* V2O3F (space group Amm2): r2SCAN+U vibrational Helmholtz free energy at 50 K 70 meV/atom, vibrational Helmholtz free energy at 100 K 69 meV/atom, vibrational Helmholtz free energy at 200 K 63 meV/atom, vibrational Helmholtz free energy at 298 K 50 meV/atom, vibrational Helmholtz free energy at 600 K -26 meV/atom, vibrational Helmholtz free energy at 1000 K -183 meV/atom
* monoclinic Nb<sub>2</sub>O<sub>8</sub>TiZn (space group P2): r2SCAN vibrational Helmholtz free energy at 50 K 69 meV/atom, vibrational Helmholtz free energy at 100 K 67 meV/atom, vibrational Helmholtz free energy at 200 K 59 meV/atom, vibrational Helmholtz free energy at 298 K 44 meV/atom, vibrational Helmholtz free energy at 600 K -39 meV/atom, vibrational Helmholtz free energy at 1000 K -205 meV/atom
* trigonal C<sub>3</sub>Hf<sub>2</sub>Zr (space group P-3m1): r2SCAN vibrational Helmholtz free energy at 50 K 68 meV/atom, vibrational Helmholtz free energy at 100 K 67 meV/atom, vibrational Helmholtz free energy at 200 K 58 meV/atom, vibrational Helmholtz free energy at 298 K 42 meV/atom, vibrational Helmholtz free energy at 600 K -42 meV/atom, vibrational Helmholtz free energy at 1000 K -209 meV/atom
* trigonal Ba<sub>3</sub>Fe<sub>3</sub>O<sub>14</sub>Si<sub>2</sub>Ta (space group P321): r2SCAN+U vibrational Helmholtz free energy at 50 K 69 meV/atom, vibrational Helmholtz free energy at 100 K 67 meV/atom, vibrational Helmholtz free energy at 200 K 56 meV/atom, vibrational Helmholtz free energy at 298 K 37 meV/atom, vibrational Helmholtz free energy at 600 K -55 meV/atom, vibrational Helmholtz free energy at 1000 K -232 meV/atom
* Mo3Te4 (space group R-3): r2SCAN vibrational Helmholtz free energy at 50 K 26 meV/atom, vibrational Helmholtz free energy at 100 K 21 meV/atom, vibrational Helmholtz free energy at 200 K -1 meV/atom, vibrational Helmholtz free energy at 298 K -35 meV/atom, vibrational Helmholtz free energy at 600 K -182 meV/atom, vibrational Helmholtz free energy at 1000 K -436 meV/atom
* tetragonal H<sub>4</sub>Na<sub>2</sub>Pt (space group I4/mmm): r2SCAN vibrational Helmholtz free energy at 50 K 129 meV/atom, vibrational Helmholtz free energy at 100 K 126 meV/atom, vibrational Helmholtz free energy at 200 K 115 meV/atom, vibrational Helmholtz free energy at 298 K 98 meV/atom, vibrational Helmholtz free energy at 600 K 18 meV/atom, vibrational Helmholtz free energy at 1000 K -134 meV/atom
* α-Cl<sub>2</sub>Hg<sub>3</sub>S<sub>2</sub> (space group I2<sub>1</sub>3): r2SCAN+rVV10 vibrational Helmholtz free energy at 50 K 24 meV/atom, vibrational Helmholtz free energy at 100 K 16 meV/atom, vibrational Helmholtz free energy at 200 K -12 meV/atom, vibrational Helmholtz free energy at 298 K -51 meV/atom, vibrational Helmholtz free energy at 600 K -216 meV/atom, vibrational Helmholtz free energy at 1000 K -492 meV/atom
* orthorhombic CsSmTe<sub>3</sub>Zn (space group Cmcm): r2SCAN+rVV10 vibrational Helmholtz free energy at 50 K 16 meV/atom, vibrational Helmholtz free energy at 100 K 7 meV/atom, vibrational Helmholtz free energy at 200 K -25 meV/atom, vibrational Helmholtz free energy at 298 K -69 meV/atom, vibrational Helmholtz free energy at 600 K -249 meV/atom, vibrational Helmholtz free energy at 1000 K -548 meV/atom
* hexagonal InMgY (space group P-62m): r2SCAN vibrational Helmholtz free energy at 50 K 27 meV/atom, vibrational Helmholtz free energy at 100 K 22 meV/atom, vibrational Helmholtz free energy at 200 K 0.0 meV/atom, vibrational Helmholtz free energy at 298 K -32 meV/atom, vibrational Helmholtz free energy at 600 K -177 meV/atom, vibrational Helmholtz free energy at 1000 K -427 meV/atom
* orthorhombic LiMnO<sub>4</sub>V (space group Cmcm): r2SCAN+U vibrational Helmholtz free energy at 50 K 71 meV/atom, vibrational Helmholtz free energy at 100 K 70 meV/atom, vibrational Helmholtz free energy at 200 K 61 meV/atom, vibrational Helmholtz free energy at 298 K 46 meV/atom, vibrational Helmholtz free energy at 600 K -37 meV/atom, vibrational Helmholtz free energy at 1000 K -201 meV/atom
* orthorhombic In<sub>2</sub>P<sub>4</sub>Sr<sub>3</sub> (space group Pnnm): r2SCAN+rVV10 vibrational Helmholtz free energy at 50 K 31 meV/atom, vibrational Helmholtz free energy at 100 K 27 meV/atom, vibrational Helmholtz free energy at 200 K 7 meV/atom, vibrational Helmholtz free energy at 298 K -23 meV/atom, vibrational Helmholtz free energy at 600 K -159 meV/atom, vibrational Helmholtz free energy at 1000 K -399 meV/atom
* tetragonal InPd<sub>2</sub>SbZr<sub>2</sub> (space group I-42d): r2SCAN vibrational Helmholtz free energy at 50 K 27 meV/atom, vibrational Helmholtz free energy at 100 K 24 meV/atom, vibrational Helmholtz free energy at 200 K 4 meV/atom, vibrational Helmholtz free energy at 298 K -27 meV/atom, vibrational Helmholtz free energy at 600 K -166 meV/atom, vibrational Helmholtz free energy at 1000 K -410 meV/atom
* hexagonal O<sub>13</sub>P<sub>3</sub>Sr<sub>5</sub> (space group P6<sub>3</sub>/m): r2SCAN vibrational Helmholtz free energy at 50 K 76 meV/atom, vibrational Helmholtz free energy at 100 K 74 meV/atom, vibrational Helmholtz free energy at 200 K 63 meV/atom, vibrational Helmholtz free energy at 298 K 44 meV/atom, vibrational Helmholtz free energy at 600 K -47 meV/atom, vibrational Helmholtz free energy at 1000 K -221 meV/atom
* hexagonal Ca<sub>3</sub>O<sub>3</sub>S<sub>4</sub>V<sub>2</sub> (space group P6<sub>3</sub>): r2SCAN vibrational Helmholtz free energy at 50 K 50 meV/atom, vibrational Helmholtz free energy at 100 K 48 meV/atom, vibrational Helmholtz free energy at 200 K 34 meV/atom, vibrational Helmholtz free energy at 298 K 12 meV/atom, vibrational Helmholtz free energy at 600 K -97 meV/atom, vibrational Helmholtz free energy at 1000 K -298 meV/atom
* GaTaO4 (space group C2/m): r2SCAN vibrational Helmholtz free energy at 50 K 71 meV/atom, vibrational Helmholtz free energy at 100 K 70 meV/atom, vibrational Helmholtz free energy at 200 K 62 meV/atom, vibrational Helmholtz free energy at 298 K 46 meV/atom, vibrational Helmholtz free energy at 600 K -36 meV/atom, vibrational Helmholtz free energy at 1000 K -201 meV/atom
* orthorhombic O<sub>3</sub>TeZn (space group Pbca): r2SCAN vibrational Helmholtz free energy at 50 K 60 meV/atom, vibrational Helmholtz free energy at 100 K 57 meV/atom, vibrational Helmholtz free energy at 200 K 45 meV/atom, vibrational Helmholtz free energy at 298 K 24 meV/atom, vibrational Helmholtz free energy at 600 K -77 meV/atom, vibrational Helmholtz free energy at 1000 K -266 meV/atom